HSE06 gives MnGeBr4 in C2/m a calculated least direct gap of 3.82 eV.
HSE06 predicts that rhombohedral MgScAlO4 in R3m has a calculated least direct gap of 6.13 eV, a density of 3.54 g/cm³ and an energy above competing phases of 53 meV/atom.